Calculated properties

## monoclinic WMoO6 (space group P21/m, monoclinic)
rev-vdW-DF2 results
unit cell dimension a: 3.840 angstrom
length of lattice vector b: 3.738 angstrom
c-axis lattice parameter: 14.21 angstrom
D_calc: 6.120 g/cm³
average nearest-neighbor distance ⟨d_NN⟩: 1.788 angstrom
β (conventional cell): 90.30 °

## hexagonal HfZrN2 (space group P-6m2, hexagonal), P-6m2 order with 17% unlike pairs
DFT (PBE) results
unit cell dimension a: 3.172 angstrom
c-axis lattice parameter: 16.42 angstrom
D_calc: 10.36 g/cm³
average nearest-neighbor distance ⟨d_NN⟩: 2.280 angstrom